First-principles data

HSE06 hybrid DFT run on V2MnBr6 (C2/m, monoclinic), 2D sheet, 2-layer (remark: not the ground state) finished: CBM depth below vacuum = 2.9 eV
rev-vdW-DF2 run on kaolinite H4Al2Si2O9, 2D sheet, 2-layer (remark: doubtful) finished: CBM depth below vacuum = 7.1 eV
HSE06 hybrid DFT run on zinc thioindate (ZnIn2S4), 2D sheet (remark: doubtful) finished: CBM depth below vacuum = 4.0 eV
HISS run on RaAg2SnSe4 (I222), (010) surface, 11.3 Å film finished: CBM depth below vacuum = 3.8 eV